Crystal & System & Theory & Remark & Result \\
\hline
interstitial O near the interface of Al2O3 on Al0.25Ga0.75N(0001) & 3.8 Å into the amorphous Al2O3 from interface 1, the Ga face, (0001), of Al0.25Ga0.75N against Al2O3, bonded to 2 Al + 1 O at charge 0, bonded to 3 Al at charge -2 & HISS & one site in one model; a metastable level in HSE06; the same calculation in HSE06 missed its lab check & 0/-1 trap level above the Al$_{0.25}$Ga$_{0.75}$N valence band edge 2.23 eV; -1/-2 trap level above the Al$_{0.25}$Ga$_{0.75}$N valence band edge 1.64 eV \\
near-interface V_N, SiO$_{2}$ on the polar faces of Al$_{0.25}$Ga$_{0.75}$N & 5.9 Å into the Al0.25Ga0.75N from interface 2, the N face, (000-1), of Al0.25Ga0.75N against SiO2, at a site bonded to 2 Al + 2 Ga & HISS & one site in one model; not converged with the cell's size; an unsure charge correction; the same calculation in HSE06 missed its lab check & +3/+1 trap level above the Al$_{0.25}$Ga$_{0.75}$N valence band edge 1.50 eV \\
(V_N + O) near the interface of polar-oriented Al$_{0.25}$Ga$_{0.75}$N with overlying Si$_{3}$N$_{4}$ & 1.4 Å into the Al0.25Ga0.75N from interface 1, the metal face, (0001), of Al0.25Ga0.75N against Si3N4 & HISS & one site in one model; the same calculation in HSE06 missed its lab check & +1/-1 trap level above the Al$_{0.25}$Ga$_{0.75}$N valence band edge 4.48 eV \\